| Compound | System | Theory | Remark | Result |
|---|---|---|---|---|
| amorphous Si3N4 with surface densities of 4.3 NH2 and 4.3 NH per nm² | reaction N-H* + Hf(OiPr)4 → N-Hf(OiPr)3* + iPrOH (Hf(OiPr)4 = tetraisopropoxohafnium) at a full inhibitor layer of acetic acid (bound by AcOH + NH2* → C2H3O2* + NH3; 4.3 per nm²), less one molecule per cell,, 1.16 nm² supercell | rev-vdW-DF2//r²SCAN+rVV10 | not checked against measurements; its edge-sharing tetrahedra may be unusually reactive; one patch of a glass that a learned potential made; the slab has a lower form | ΔETS (vs. separated reactants) 0.06 eV; transition-state energy difference between the inhibited and uninhibited surfaces (inhibited − uninhibited, each at its best site) 0.93 eV; final-state energy with products adsorbed, relative to reactants at infinite separation -0.24 eV; reaction energy from the separated reactants to the separated products -0.25 eV |
| bare Mo(110) | reaction Hf(NMe2)4 → C8H23HfN4* + H* (by C-H scission; Hf(NMe2)4 = tetrakis(dimethylamido)hafnium) at a full inhibitor layer of acetic acid (bound by AcOH → C2H3O* + O* + ½ H2; 3.9 per nm²), 1.54 nm² cell | rev-vdW-DF2//r²SCAN+rVV10 | not checked against measurements | ΔETS (vs. separated reactants) 0.29 eV; transition-state energy relative to the adsorbed state 1.06 eV; transition-state energy difference between the inhibited and uninhibited surfaces (inhibited − uninhibited, each at its best site) 3.11 eV |